Computed values

Compound, Space group, Case, Theory, Remark, Result
otherwise clean GaAs(111)A-2×2, -, "reaction C2H5* → H* + C2H4(g) (β-hydride elimination; the group's β H atom goes to a surface Ga atom that is two bonds from its site) at two bonded surface atoms (Ga-C2H5 and bare As), 1.66 nm² supercell", r2SCAN+rVV10, -, bond distance of the new H-Ga bond in the product state 1.56 angstrom
reaction 2 Ru(dmbd)(CO)3(g) + 3/2 Si2H6(g) → Ru2Si3(s) + 6 C2H2(g) + 6 CO(g) + 17/2 H2(g), -, "dmbd: 2,3-dimethylbutadiene", optB88-vdW//rev-vdW-DF2, "this method missed its lab check, putting depositions too far uphill", "ΔE_elec of reaction 17.33 eV; Gibbs reaction energy at 200 °C, all gases at 1 bar each 4.38 eV; Gibbs reaction energy at 300 °C, all gases at 1 bar each 2.07 eV; Gibbs reaction energy at 400 °C, all gases at 1 bar each -0.24 eV"
V_O defect in the TiN(001)–m-HfO2(010)–TiN(001) sandwich, -, "monoclinic HfO2 region, 9.5 Å away from the last atomic plane of the electrode at interface 1, bonded to 4×Hf, 9.4×10¹³ cm⁻²", LAK, one site in one model, formal charge state of the defect at the electrode's EF 0.00 e; defect-to-electrode electron transfer (Bader charge analysis) -0.01
InAl7N8, Cm, "C on Al's site, an ordered alloy, on the 4b site with 4 N neighbours at a mean 1.89 Å, with chemical potentials relative to the elements of 0 eV for C and -3.06 eV for Al", r2SCAN with HSE06 band edges, not checked against measurements, "defect formation energy ΔHD,q (q = +1, EF = EV) 1.10 eV; defect formation energy ΔHD,q (q = 0, EF = EV) 4.40 eV; defect formation energy ΔHD,q (q = -1, EF = EV) 8.34 eV; defect formation energy ΔHD,q (q = -2, EF = EV) 13.23 eV; ΔHf (EF = E_VBM + Eg/2) 3.37 eV"